Computed values

the reaction AlH(CH3)2* → Al(CH3)2* + H* on Al/Sc-terminated Al3Sc(111) precovered with 5.2 I per nm², 1.16 nm² cell by rev-vdW-DF2 (remark: this method puts whole depositions too far uphill; an adsorbed state may be short-lived; the layer rearranges into a higher form than its reference, and a lower one may exist) → surface reaction energy ΔE, each adsorbate in its own cell -0.30 eV
gaseous SiF3(OiPr), name: trifluoro(isopropoxy)silane by G0W0@ωB97X-D3(BJ)//ωB97X-D3(BJ) (remark: not checked against measurements) → negative of the energy of occupied level 16 relative to vacuum, counted from the highest, degenerate levels grouped 20.8 eV, negative of the energy of occupied level 17 relative to vacuum, counted from the highest, degenerate levels grouped 23.1 eV, negative of the energy of occupied level 18 relative to vacuum, counted from the highest, degenerate levels grouped 25.5 eV, negative of the energy of occupied level 19 relative to vacuum, counted from the highest, degenerate levels grouped 32.2 eV, negative of the energy of occupied level 20 relative to vacuum, counted from the highest, degenerate levels grouped 37.8 eV, negative of the energy of occupied level 21 relative to vacuum, counted from the highest, degenerate levels grouped 38.6 eV
aqueous oxidation of the Si-B bond of SiH2(OH)-BH3⁻ (a cluster model of boron-doped silicon) by H2O2 with NH3, cluster + 3 explicit waters, 1 mol dm⁻³ etchant as a preassociated complex, competing non-lowest path, multistep oxidation by DLPNO-CCSD(T)/CBS//B3LYP-D4 plus ωB97M-V/SMD solvation (remark: this method missed its lab check) → Gibbs free energy of activation ΔG‡ at 25 °C for the greatest climb from the reactants or any previously reached minimum 104.8 kJ mol⁻¹
3C-SiC (No. 216), B<sub>C</sub>–B<sub>C</sub> pair, 3C polytype, charge +1, spin 1/2, about Cs symmetry, nucleus: Si with 3 C at 1.88 to 1.89 Å and 1 B at 1.94 Å, 1.94 Å from the atom with the most spin, mean of 2 alike by PBEsol on HSE06 geometries (remark: probably depends on the cell's size; the isotropic part lacks core polarization) → ²⁹Si isotropic hf coupling (A<sub>xx</sub> + A<sub>yy</sub> + A<sub>zz</sub>)/3 5.67 MHz, axial component b of the ²⁹Si hyperfine tensor (A∥ = a + 2b) -0.38 MHz
polar orthorhombic (Pca21) HfO2 with La on 6.25% of the cation sites and compensating vacancies on 1.56% of the O sites, (111) film at +2% biaxial strain, one quasi-random Hf30La2O63 cell, uniform polarization reversal with oxygen crossing the cation planes, through Pbcm by DFT (r2SCAN) (remark: not checked against measurements) → activation barrier for ferroelectric switching 172.4 meV per formula unit, energy difference between the reversed and initial states at fixed dopant positions 1.2 meV per formula unit, c-axis spontaneous polarization, half the polarization change on switching 71.8 μC cm⁻²
surface reaction C<sub>2</sub>H<sub>2</sub>(ads) → 2 CH(ads) on Al/Co-terminated CoAl(110) with 4.4 AlCl per nm² coadsorbed, surface cell area 0.91 nm² by harmonic transition-state theory on optB88-vdW//rev-vdW-DF2 (remark: the same calculation in rev-vdW-DF2 missed its lab check on clean surfaces' barriers; the barrier may be too high, as the path starts above the reactants' lowest state) → log10 k<sub>fwd</sub> (s⁻¹) at 200 °C -5.0, log10 k<sub>fwd</sub> (s⁻¹) at 300 °C -1.9, log10 k<sub>fwd</sub> (s⁻¹) at 400 °C 0.4, log10 of the reverse rate coefficient in s⁻¹ per surface site at 300 °C, for unit coverages of the reacting species 1.2
gallium zinc oxide (amorphous, 5 Ga per 1 Zn), O atom (neighbours Ga at 1.82 Å (which has 4 O), Ga at 1.86 Å (4 O), Zn at 2.03 Å (4 O)), quenched sample no. 8, free of defects, convolved with a 1 eV broadening function, energies calibrated on the observed peak of ZnO by r²SCAN with half a core hole (remark: such values missed their lab check; a learned potential made the glass) → O K-edge absorption onset at a cross section of 0.25 Mb 532.58 eV, O K-edge absorption centroid position in the 528–548 eV window 539.11 eV, O K-edge XAS peak position (1st of 4 peaks) 534.1 eV, O K-edge NEXAFS peak energy (2nd peak out of 4) 536.9 eV, oxygen K-edge NEXAFS peak position (3rd peak out of 4) 539.6 eV, energy position of peak 4 of 4 in the O K-edge X-ray absorption near-edge structure 546.3 eV
reaction RuH<sub>2</sub>(PF<sub>3</sub>)<sub>4</sub>* + H* -> RuH(PF<sub>3</sub>)<sub>4</sub>* + H<sub>2</sub>* on aluminum-terminated RuAl(100) precovered with 13.6 H/nm², surface cell area 1.61 nm² by rev-vdW-DF2 (remark: this method missed its lab check on clean surfaces' barriers; an adsorbed state may be short-lived; it may split as it lands) → activation barrier with respect to the separately adsorbed reactants 0.29 eV
gallium zinc oxide (amorphous, 2 Ga per 1 Zn), Ga atom (bonded to 5 O; 2.39 Å from the defect) at interstitial H (charge -1; as a hydroxyl; nearest metals Ga at 2.4 Å, Ga at 2.4 Å, Ga at 2.7 Å, Zn at 2.8 Å and Ga at 3.1 Å) by DFT (r2SCAN) (remark: not checked against measurements; a learned potential made the glass; metals trap two of the electrons; includes a lasting rearrangement of the glass; without the cell's charged background, about 0.2 eV higher per unit of positive charge; with the core hole its sign may differ) → initial-state Ga 1s core-level shift (CLS) from the mean Ga binding energy in the defect-free film 0.39 eV, Ga 1s binding energy shift in the initial-state approximation, relative to the same atom without the defect 0.07 eV
α-quartz SiO2(0001) with 9.7 geminal silanols per nm², In atom (in C2H6In; bonded to 2 C, and to 2 O of the surface) of the adsorbed product of the step O-H* + InMe3 → O-InMe2* + CH4, coverage 0.70 per nm² by r²SCAN on r²SCAN+rVV10 geometries (remark: the product may have lower forms) → initial-state Bader charge of In (no core hole) 1.41 e, Bader charge on In in the core-hole state, including the charge of the hole 1.83 e, gain in QTAIM electron population of the adsorbate due to the core hole (exaggerates the charge transfer) 0.18
reaction Co(tmeda)Cl2* → Co(CH3N(CH2)CH2CH2N(CH3)CH3)Cl2* + H* on Co/Si-terminated CoSi(100) precovered with 10.2 H per nm², 1.56 nm² cell, tmeda: tetramethylethylenediamine by harmonic transition-state theory on rev-vdW-DF2 (remark: this method missed its lab check on clean surfaces' barriers; may be too fast, as any rise to the separated fragments isn't counted) → log10 k<sub>fwd</sub> (s⁻¹) at 200 °C -4.9, log10 k<sub>fwd</sub> (s⁻¹) at 300 °C -1.7, log10 k<sub>fwd</sub> (s⁻¹) at 400 °C 0.5, common logarithm of the reaction probability per surface collision from the gas phase at 300 °C, layer blocking not included -10.6
GaN, Li<sub>Ga</sub>–Mn<sub>Ga</sub> pair, charge +1, spin 1/2, about Cs symmetry, nucleus: Ga with 4 N at 1.93 to 1.95 Å, 5.19 Å from the atom with the most spin by PBEsol on HSE06 geometries (remark: the ground state is unsure; may not be the lowest state of this charge; may be spin-contaminated; the isotropic part lacks core polarization) → isotropic hf interaction constant a of ⁶⁹Ga 67.8 MHz, anisotropic part (A∥ − a<sub>iso</sub>)/2 of the ⁶⁹Ga hyperfine interaction -1.95 MHz